a learned potential, on slabs that it relaxed and DFT didn't gives cubic B12 Na1 Sr1 in Fm-3m, no. 225 a ⟨γ⟩_Wulff (MLIP-relaxed slabs, not DFT-relaxed) of 2.04 J/m^2, a surface area share of the dominant form in the equilibrium morphology (slabs relaxed by ML potential, not DFT) of 64 %, a Wulff shape flatness (MLIP-relaxed slabs, no DFT relaxation) of 1, an equilibrium morphology elongation (slabs optimised with an ML potential, not with DFT) of 1 and a sphericity Ψ of the Wulff construction from slabs optimized with a machine-learned interatomic potential and not with DFT of 0.94.